Calculated properties

Task: estimate the hybrid DFT (HSE06) result for Cd in an interstitial position (Cdᵢ) in Si (silicon) (spin state with total moment 1 μB for defect charge +1 and 0 μB for defect charge 0, metastable form of the defect at charge +1) (remark: one charge is never the lowest (negative U); one vibration describes it poorly; such barriers missed their lab check, and real ones can be far lower).
Answer: classical activation energy for hole capture at charge 0, from the CC diagram 0.17 eV

Task: estimate the HISS result for Cr on Ga's site in wurtzite GaN (space group P63mc) (net spin 3 μB at charge 0 and 4 μB at charge -1) (remark: such barriers missed their lab check, and real ones can be far lower).
Answer: classical barrier to electron trapping by the defect in charge state 0, from configuration-coordinate curves 0.00 eV, Marcus barrier for conduction-band electron capture by the 0 charge state 0.00 eV and Marcus activation energy for hole capture by the defect in charge state -1 1.67 eV

Task: estimate the DFT (r2SCAN) result for Mo in an interstitial position (Moᵢ) in monoclinic hafnium oxide (space group P2₁/c) (spin magnetic moments of 0 and 1 μB in charge states +6 and +5, respectively) (remark: an unsure charge correction; one charge would lose its carrier to a band; the host also self-traps holes; such barriers missed their lab check, and real ones can be far lower).
Answer: classical activation energy for hole capture at charge +5, from the CC diagram 0.30 eV and Marcus activation energy for hole capture by the defect in charge state +5 0.30 eV

Task: estimate the DD-r²SCAN result for a substitutional Ca impurity at the Si site (Ca_Si) in 4H-silicon carbide (quasi-cubic Si site, spin moment 1 μB in charge state -1 and 0 μB in charge state -2) (remark: from an extrapolated curve; such barriers missed their lab check, and real ones can be far lower).
Answer: classical activation energy for hole capture at charge -2, from the CC diagram 1.28 eV

Q: What does DD-r²SCAN give for a substitutional Ge impurity at the N site (Ge_N) in beta-silicon nitride (N site with 3 Si ligands, mean bond length 1.74 Å, net spin moment 0 μB when the charge is +3 and 1 μB when it is +2, metastable geometry at charge +2) (remark: it has rearranged away from the named sites; one charge is never the lowest (negative U); such barriers missed their lab check, and real ones can be far lower)?
A: The classical activation energy for hole capture at charge +2, from the CC diagram is 0.04 eV and the Marcus activation energy for hole capture by the defect in charge state +2 is 0.01 eV.